Formula & Space group & Functional & Bulk elastic modulus [GPa] \\
\hline
Cd₄RhCu & I422 & GGA-PBEsol & 63 \\
HfIr₂Si₂ & I4/mmm & PET-OMat-S (machine-learned potential) & 207 \\